Zn$_{8}$InTi$_{7}$F$_{48}$ (No. 148) by r²SCAN0 -> volumetric mass density 3.71 g/cm3, decomposition energy (negative if stable) 37 meV/atom
Y2MgGe2 (P4/mbm), (310) surface by r²SCAN -> work function Φ 3.62 eV
Cu2CdGeSeS3 (#8) by DD-r²SCANH with spin-orbit coupling -> calculated band gap E$_{g}$ 1.33 eV
Sc7In3N2 (I4/mmm) by r²SCAN -> net magnetic moment μ 0.00 μ_B/atom
NaMg4P3 (R-3m) by r²SCAN -> net magnetic moment μ 0.00 μ_B/atom
ordered ZnSe$_{0.8}$S$_{0.2}$ (No. 160) by HSE -> cell volume per atom 22.5 A^3/atom
Bi$_{2}$Se$_{2}$S (No. 62), (100) facet by r²SCAN+rVV10 -> EA (semi-local DFT) 4.26 eV, semi-local DFT ionization potential (IP) 5.51 eV
strontium cobalt vanadate (SrCo$_{2}$V$_{2}$O$_{8}$) (No. 142) by r²SCAN+U -> maximum magnetic moment on an individual atom 2.58 μ_B, magnetization 0.00 T, energy of the lowest non-ferromagnetic order relative to the ferromagnetic state -14 meV per magnetic atom
Ag$_{2}$Cd$_{3}$Cl$_{8}$ (No. 166) by r²SCAN+rVV10 -> volumetric mass density 4.37 g/cm3, decomposition energy (negative if stable) 21 meV/atom, E$_{coh}$ per atom 2.78 eV atom⁻¹
Mg$_{2}$Ga$_{2}$SeS$_{4}$ (No. 164), $\mathrm{Ru_{Ga}}$ by the study of a defect in HSE06 (on r²SCAN+rVV10's structures) -> acceptor transition level of the defect above the valence band maximum (HSE06) 0.50 eV, HSE06-calculated depth ΔE of the deepest defect level from the closer of E$_{c}$ and E$_{v}$ 0.50 eV
IrSbTe (P213) by r²SCAN -> incompressibility 133 GPa
LaFeNi8Ge4 (Fmm2) by r²SCAN -> incompressibility 160 GPa
InGe$_{2}$SbTe$_{5}$ (No. 156), neutral $\mathrm{v_{Ge}}$ by r²SCAN+rVV10 -> M$_{tot}$(with vacancy) − M$_{tot}$(pristine) 0.00 μ_B
AgCdInSe$_{3}$ (No. 8) by DD-r²SCANH with spin-orbit coupling -> bandgap difference (lowest direct − fundamental, DD-r2SCANH) 0.00 eV
CuC$_{3}$H$_{6}$S$_{3}$I (No. 2) by r²SCAN+rVV10 -> shear elastic modulus 6 GPa, tensile modulus 17 GPa
Ti$_{5}$CO$_{2}$N$_{2}$ (No. 166) by r²SCAN -> volumetric mass density 5.30 g/cm3, decomposition energy (negative if stable) 45 meV/atom, E$_{coh}$ per atom 6.71 eV atom⁻¹, DOS at E$_{F}$ 0.51 per eV per atom
HfCrSi (No. 62), (001) facet by r²SCAN -> work function Φ 3.94 eV
SmUN$_{2}$ (No. 123) by r²SCAN (remark: 4f moments left out) -> net magnetic moment μ 0.00 μ_B/atom
ordered Cd$_{0.2}$Zn$_{0.8}$S (No. 36), neutral $\mathrm{v_{S}}$ by r²SCAN -> M$_{tot}$(with vacancy) − M$_{tot}$(pristine) 0.00 μ_B
Gadox (gadolinium oxysulfide) by mBJ -> calculated mBJ band gap indirectness (E$_{dir}$ − E$_{g}$) 0.06 eV
scandium selenite (Sc$_{2}$(SeO$_{3}$)$_{3}$) (No. 176) by r²SCAN+rVV10 -> volumetric mass density 3.68 g/cm3, decomposition energy (negative if stable) -16 meV/atom, E$_{coh}$ per atom 4.99 eV atom⁻¹
CrSI (No. 59) by HSE -> calculated smallest valence-to-conduction band separation at the same k-point 1.52 eV
ordered Bi$_{2}$Te$_{2.5}$S$_{0.5}$ (No. 8) by r²SCAN+rVV10 -> shear elastic modulus 18 GPa, tensile modulus 45 GPa
Nb$_{2}$ReB$_{2}$ (No. 127), (211) facet by r²SCAN -> work function Φ 4.29 eV